Simulation summary

Q: What does r²SCAN+rVV10 give for MgLi2B2 [No. 166]?
A: The net moment is 0.0 μB/atom.

Q: What does r²SCAN+rVV10 give for SnSeS [No. 164]?
A: The net moment is 0.0 μB/atom.

Q: What does DFT-r2SCAN give for TiGe [No. 63]?
A: The net moment is 0.0 μB/atom.

Task: estimate the DFT-r2SCAN result for praseodymium(III) hydride [No. 139] (remark: 4f moments left out).
Answer: net moment 0.0 μB/atom

Q: What does DFT (LDA) give for KRb2SiS3Cl [No. 8]?
A: The net moment is 0.0 μB/atom.

Task: estimate the DFT-r2SCAN result for RbAlBr3 [P21/c].
Answer: net moment 0.0 μB/atom

Task: estimate the DFT-r2SCAN result for Tm3Li2PS4 [No. 160] (remark: 4f moments left out).
Answer: net moment 0.0 μB/atom

Task: estimate the DFT-r2SCAN result for SrNi2Si [Pmmn].
Answer: net moment 0.0 μB/atom

Q: What does rev-vdW-DF2 give for ZrNa2Br6 [No. 162]?
A: The net moment is 0.0 μB/atom.

Q: What does DFT-r2SCAN give for PtSi2As2 [No. 4]?
A: The net moment is 0.0 μB/atom.

Task: estimate the r²SCAN+rVV10 result for HfSeS [No. 216].
Answer: net moment 0.0 μB/atom

Q: What does DFT-r2SCAN give for PtNa2H5 [No. 123]?
A: The net moment is 0.0 μB/atom.

Task: estimate the r²SCAN+rVV10 result for Ta2NaO5 [No. 65].
Answer: net moment 0.0 μB/atom

Q: What does DFT-r2SCAN give for AlMn3Lu2 [No. 166]?
A: The net moment is 0.0 μB/atom.

Task: estimate the DFT-r2SCAN result for Cd4CsAs3 [No. 215].
Answer: net moment 0.0 μB/atom

Q: What does DFT-r2SCAN give for SnTiZn4O8 [No. 26]?
A: The net moment is 0.0 μB/atom.